First-principles data

BaF2 (Fm-3m), cleavage on the (110) plane, fluorite-type structure, cut between atomic planes 2.19 Å apart, with Ba and F outermost on both sides by r2SCAN meta-GGA (remark: not checked against measurements) => relaxed W_sep (1×1 cell, total for the two surfaces) 1.001 J m-2, unrelaxed work of separation (both surfaces combined) 1.152 J m-2, critical cleavage stress σc for rigid separation 7.54 GPa, displacement jump at peak traction 0.55 Å, rigid W_sep per broken bond 0.24 eV
bare TiN(100), trimethylamine adsorbed, 1.16 nm² cell by rev-vdW-DF2//r²SCAN+rVV10 (remark: not checked against measurements) => molecular E_ads, negative for exothermic adsorption -0.97 eV